Computed values

hydrogen-passivated Si(100)-2×1 surface with one hydrogen atom on each dimer atom, etch step H2O2(g) → OH (on the site's neighbour Si) + OH (on the site's own Si), with the surface's Si-Si parted (the first reaction of H2O2 near the Si-O back bond of (*O)2(*SiH)SiH; O inserted in two of its back bonds), 1.18 nm² cell by r²SCAN+rVV10 → TS bond distance of the O–O bond cleaved in the reaction 1.75 Å, ν$_{imag}$(TS) (lower bound) 278 1/cm